First-principles data

r2SCAN with HSE06 band edges gives a H self-interstitial (H_i) in Cs3B6H12Se4Br (space group P6_3mc) (in equilibrium with the host's decomposition products) a defect formation energy of the +1 charge state for EF at the valence band edge of -0.89 eV, a defect formation energy of the 0 charge state for EF at the valence band edge of 1.74 eV and a defect formation energy of the -1 charge state for EF at the valence band edge of 3.91 eV.
r2SCAN with HSE06 band edges gives a S self-interstitial (S_i) in tetragonal chalcocite (Cu2S) (at the chemical potential limit most favorable to the defect) a defect formation energy of the +2 charge state for EF at the valence band edge of 2.84 eV, a defect formation energy of the 0 charge state for EF at the valence band edge of 2.01 eV, a defect formation energy of the -1 charge state for EF at the valence band edge of 4.25 eV and a defect formation energy of the -2 charge state for EF at the valence band edge of 5.69 eV.